Compound, Space group, Functional, Theoretical band gap [eV]
Sr5O2(AsO4)2, No. 90, HSE06, 3.8